DFT results

HfMoGe [Pnma, No. 62]; r2SCAN; G-modulus: 102 GPa; Young's modulus: 258 GPa